Q: What does HISS+SOC give for WPt₂Cu in P4/mmm ((100) biaxial strain, ε = -0.75%)?
A: The volume is 14.1 Å³ per atom.

Q: What does PET-OMat-S (machine-learned potential) give for MnRuAuAl in F-43m?
A: The lowest optical phonon at the zone centre (negative if imaginary) is 124.5 cm⁻¹.

Task: estimate the r2SCAN+D3(BJ)-ATM result for RbPtO₆Cl in P312.
Answer: formation energy -0.27 eV per atom

Task: estimate the DFT-PBEsol result for CdZn₆Te₇ in R3m.
Answer: bulk modulus 49 GPa

Q: What does DFT-HSE06 give for MnSe (manganese(II) selenide) in R-3m?
A: The magnetic moment is 0.00 μB per atom.

Task: estimate the DFT-HSE06 result for Be2CdPbSe4 in I-4.
Answer: calculated smallest direct gap 2.313 eV

Task: estimate the optB88-vdW result for Cu₇Al in Fm-3m.
Answer: calculated band gap 0.00 eV

Experiment gives ScAl2 (C15 (Cu2Mg type), Fd-3m) a band gap of 0 eV (a metal, no gap).
Q: What does HSE03 give for ScAl₂ in P6/mmm?
A: The calculated band gap is 0.00 eV.

Q: What does N12-SX give for Mg₂HgZn₃Se₆ in P3m1 (in the Mg₂HgZn₃S₆ lattice)?
A: The calculated band gap is 1.86 eV.

Q: What does RPA@r2SCAN give for MgNiO2 in Pmmm (remark: doubtful: it includes the strain energy of another functional's geometry)?
A: The formation energy is -2.10 eV per atom.

Task: estimate the DFT-PBEsol result for LaCo₂Ag in P4/mmm.
Answer: calculated band gap 0.00 eV

Q: What does DFT (LDA) give for Sc₃AuGa₂AlGe₂ in Amm2?
A: The calculated band gap is 0.00 eV.

Q: What does DFT (LDA) give for NbWB₂ in Pmc2₁?
A: The density of states within about 0.2 eV of the Fermi level is 0.371 states/eV per atom.

Q: What does DFT (LDA) give for KSnH in Ama2 (under biaxial strain of -3% in the (001) plane, other dimensions fixed)?
A: The energy relative to the unstrained cell is 8.434 meV/atom and the mean in-plane stress, positive in tension is -1.942 GPa.

Task: estimate the DFT-PBEsol result for Ir2ZnSi in P4/mmm (remark: without LO-TO splitting).
Answer: highest zone-center phonon 413 cm⁻¹

When Zn2SiO4 (rhombohedral, R-3) is measured, the size of the birefringence is 0.02. When Zn2SiO4 (willemite, R-3) is measured, the refractive index is 1.691 (at 589 nm).
Task: estimate the DFT-r2SCAN result for zinc silicate-II.
Answer: lowest optical phonon at the zone centre (negative if imaginary) 103.6 cm⁻¹, mean electronic relative permittivity 3.217, long-wavelength refractive index (mean over directions) 1.794 and birefringence (extraordinary less ordinary index) -0.020